At the r2SCAN level, the (001) face of Mg2CuAs2O8 [P-1] (6.2 Å film) shows a valence band maximum below the vacuum level of 7.7 eV.
According to PBEsol, the (11-20) face of ordered Mg0.25Cd0.75S0.25Te0.75 [P3m1] (11.1 Å film) has a valence band maximum below the vacuum level of 5.4 eV.
At the HISS level, the (010) face of Ti2HgBr4 [C2/m] (5.2 Å film) shows a valence band maximum below the vacuum level of 4.9 eV.
According to HSE06, the (100) surface of CsRb4F5 [C2/m] (11.6 Å film) has a valence band maximum below the vacuum level of 6.5 eV.
At the sX-LDA level, the (110) face of Ca2Nb2O7 [C2/m] (5.5 Å film) shows a valence band maximum below the vacuum level of 8.2 eV.
At the HSEsol level, the (11-20) face of AuAlS2 [R-3m] (12.3 Å film) shows a valence band maximum below the vacuum level of 6.6 eV.
At the r2SCAN level, the (11-20) face of BaIrPtO6 [P312] (7.9 Å film) shows a valence band maximum below the vacuum level of 6.0 eV.
At the HISS level, the (100) surface of Na2PtSe2 [Cmc21] (3.7 Å film) shows a valence band maximum below the vacuum level of 4.8 eV.
According to HISS, the (010) surface of Sn2STe [Pmc21] (9.2 Å film) has a valence band maximum below the vacuum level of 5.4 eV.
At the PBEsol+U+D3(BJ) level, the (100) face of alpha-Na2UO4 (11.4 Å film) shows a valence band maximum below the vacuum level of 5.9 eV.
According to LDA, the (010) face of Rb2ZrCl4Br2 [C2/m] (14.5 Å film) has a valence band maximum below the vacuum level of 7.2 eV.
At the HSE03 level, the (010) face of InAl2As3 [Cc] (18.5 Å film) shows a valence band maximum below the vacuum level of 5.5 eV.
At the PBEsol level, the (111) face of Fr2PdBr6 [Fm-3m] (12.4 Å film) shows a valence band maximum below the vacuum level of 6.0 eV.
According to TASK, the (11-20) surface of NaLiBe2As2 [P-3m1] (7.6 Å film) has a valence band maximum below the vacuum level of 4.5 eV.
At the HSE06 level, the (010) face of orthorhombic BiVO4 (11.9 Å film) shows a valence band maximum below the vacuum level of 8.4 eV.
At the HISS level, the (100) face of Cd2HgTe3 [Pmn21] (6.9 Å film) shows a valence band maximum below the vacuum level of 5.8 eV.
At the LDA level, the (100) face of SrScIn [P4/nmm] (12.3 Å film) shows a valence band maximum below the vacuum level of 2.7 eV.
At the N12 level, the (010) surface of PbCdSn2Te4 [C2/m] (11.1 Å film) shows a valence band maximum below the vacuum level of 4.1 eV.
According to HSE06, the (010) face of ordered Mg0.5Cd0.5Te [Cm] (6.9 Å film) has a valence band maximum below the vacuum level of 6.0 eV.
At the r2SCAN level, the (100) face of SrGaN [P4/nmm] (5.7 Å film) shows a valence band maximum below the vacuum level of 3.6 eV.
At the PBEsol level, the (110) face of KNa2P [Fm-3m] (12.7 Å film) shows a valence band maximum below the vacuum level of 3.0 eV.
According to PBEsol, the (010) face of Sn3Ge2Si [Cm] (8.6 Å film, hydrogen-capped) has a valence band maximum below the vacuum level of 4.6 eV.
At the HSE06+D3 level, a sheet of Bi2Sb4SeTe8 [Cm] (1 layer) (remark: doubtful) shows a valence band maximum below the vacuum level of 5.3 eV.
At the optB88-vdW level, the (001) face of BaAg2HfSe4 [I222] (4.2 Å film) shows a valence band maximum below the vacuum level of 5.7 eV.
At the r2SCAN level, the (11-20) surface of Sr2AsCl [R-3m] (6.7 Å film) shows a valence band maximum below the vacuum level of 3.4 eV.
According to HSE06, the (010) face of ordered Cd0.8Zn0.2Se0.4Te0.6 [Imm2] (4.4 Å film) has a valence band maximum below the vacuum level of 5.9 eV.
According to HSE06, the (11-20) face of ordered In0.25Al0.75As0.75Sb0.25 [P3m1] (10.4 Å film) has a valence band maximum below the vacuum level of 5.4 eV.
At the PBEsol level, the (11-20) face of ordered Ga0.2Al0.8P0.4As0.6 [R3m] (4.0 Å film) shows a valence band maximum below the vacuum level of 5.7 eV.
According to PBEsol, the (100) face of RbAuSeS2 [C2/c] (12.1 Å film) has a valence band maximum below the vacuum level of 4.8 eV.
At the PBEsol level, the (110) face of Rb2Cu2HfTe4 [C2/m] (11.9 Å film) shows a valence band maximum below the vacuum level of 4.1 eV.
According to HSE06, the (110) face of K2CuO2 [I4/mmm] (10.9 Å film) has a valence band maximum below the vacuum level of 4.6 eV.
According to HSE06, the (001) face of CdSnGe2O6 [C2/c] (5.3 Å film) has a valence band maximum below the vacuum level of 6.8 eV.